Computed values

[MS2] Ga3Hf5 (#193), neutral Hf vacancy (15-fold site), 32-atom cell (remark: doubtful: the average over energy may be far from the value at the Fermi level itself, and can even change the other way): density of states N(E) averaged over approximately EF ± 0.4 eV = 0.759 states/eV per atom
[DFT-PBEsol] Sn3Si2 (R-3m), neutral Sn vacancy (site 3 of 3), 30-atom cell: density of states N(E) averaged over approximately EF ± 0.4 eV = 0.231 states/eV per atom
[PBE+D3(BJ)] ordered NbWS2.5Te0.5Se (#6) (remark: doubtful: the average over energy may be far from the value at the Fermi level itself, and can even change the other way): density of states N(E) averaged over approximately EF ± 0.4 eV = 0.341 states/eV per atom
[DFT (LDA)] LiSb (#123), neutral interstitial H atom, 32-atom cell (remark: doubtful): density of states N(E) averaged over approximately EF ± 0.4 eV = 0.308 states/eV per atom